First-principles data

We ran MACE-MPA-0 (machine-learned potential) on PtPdSi2 (space group Pmc21) (+2.4% biaxial strain in the (010) plane) and found that its elastic strain energy is 11.09 meV/atom and its average in-plane stress (tensile positive) is 4.768 GPa.
When WNbAl10 (space group P312) (-3% uniaxial strain along [0001]) is calculated with PBEsol, the a-axis lattice constant is 4.958 Å, the c is 8.665 Å, the density is 4.920 g cm⁻³, the mean nearest-neighbour distance is 2.712 Å, the shortest W–neighbor distance in the first coordination shell is 2.699 Å and the d_max from W to its first coordination shell is 2.863 Å.
When Mo4Se4TeS3 (space group Cm) (+1% [100] uniaxial strain) is calculated with PBE+D3(BJ), the a-axis lattice constant is 26.36 Å, the length of lattice vector b is 3.254 Å, the c is 5.619 Å, the density is 6.521 g cm⁻³, the mean nearest-neighbour distance is 2.488 Å and the shortest Se–neighbor distance in the first coordination shell is 2.517 Å.
When the lead tin sulfide PbSn4S5 (space group I4/mmm) is calculated with PET-OMat-S (machine-learned potential), the formation energy is -0.45 eV/atom.